First-principles data

Calculations on Na2Hg2O3 (Imm2) with HSE06 hybrid DFT yield a calculated bandgap of 3.15 eV.
Calculations on BeAl2S4 (Pnma) with r²SCANh yield a calculated minimum direct band gap of 3.61 eV, a theoretical density of 2.41 g/cc and an energy above the convex hull of competing phases of -13 meV atom⁻¹.
Calculations on NiAuSnBi (P3m1) with r2SCAN meta-GGA yield a G-modulus of 31 GPa and an E of 85 GPa.
Calculations on ScNiGe2 (Cmcm) with r2SCAN meta-GGA yield a theoretical density of 6.39 g/cc, an energy above the convex hull of competing phases of 70 meV atom⁻¹, a cohesive energy of 4.68 eV/atom and a DOS at the Fermi level of 0.38 per eV per atom.
As measured, BaO (NaCl type, Fm-3m) has a smallest direct gap of 3.98 eV (single crystal, 2 K, direct gap at X point). As measured, BaO (rock salt, Fm-3m) has a density of 5.992 g/cm³ (298 K, X-ray density). Calculations on BaO (barium oxide) (Cmcm) with r²SCANh yield a calculated minimum direct band gap of 4.00 eV, a theoretical density of 5.79 g/cc and an energy above the convex hull of competing phases of 118 meV atom⁻¹.
Calculations on CaPbF6 (R-3) with GGA-PBE yield a volume of 19.7 Å^3/atom.
With r2SCAN meta-GGA, we obtain for CsRhBr3 (Pm-3m) a G-modulus of 23 GPa and an E of 57 GPa.
With r²SCAN+rVV10, we obtain for K2PdI6 (I4/mmm) a net spin moment of 0.00 μ_B/atom.
With r2SCAN meta-GGA, we obtain for KTa(PO4)2 (C2/m) a formation energy per atom of -2.67 eV/atom.
With r²SCAN+D4, we obtain for CH4O2Se (P2_1) a formation energy per atom of -0.46 eV/atom.
With GGA-PBE, we obtain for B4CN4 (Amm2) a formation energy per atom of -1.00 eV/atom.
Calculations on NaCuMnS2 (P2/m) with r2SCAN meta-GGA yield a theoretical density of 3.62 g/cc, an energy above the convex hull of competing phases of 58 meV atom⁻¹ and a cohesive energy of 3.73 eV/atom.